an O vacancy near the interface of amorphous HfO2 on amorphous InGaZn4O7 (6.6 Å into the amorphous InGaZn4O7 from interface 2, at a site bonded to 1 Ga + 1 In + 2 Zn) was studied in DFT-HSE06 (remark: one site in one model; shallow levels aren't counted; a lower structure may be missing), where its stable charge across the gap of amorphous InGaZn4O7 equals 2 e.
Within DFT-HSE06, Ti on Zn's site with added H near the interface of amorphous Al2O3 on amorphous InGaZn4O7 (2.3 Å into the amorphous InGaZn4O7 from interface 1) (remark: one site in one model; shallow levels aren't counted; includes a wider rearrangement of the stack) is found to have a stable charge across the gap of amorphous InGaZn4O7 of 3 e.